Calculated properties

We ran r2SCAN+rVV10 on SbXeF7 (P21/c) and found that its VB1–VB2 splitting is 0.00 eV.
We ran r2SCAN+rVV10 on La4AsSeS2 (P2/m) and found that its wavelength of the reflectance dip is 620 nm and its reflectance at the dip is 8 %.